PBEsol run on C16 RhZr2, (101)-oriented surface, film thickness 6.3 Å finished: DOS within ~0.2 eV of E_F = 1.406 states/eV per atom
PBE run on Al2CuCo [Pmn2_1, #31] (remark: doubtful: it includes the strain energy of another functional's geometry) finished: formation energy = -0.31 eV atom⁻¹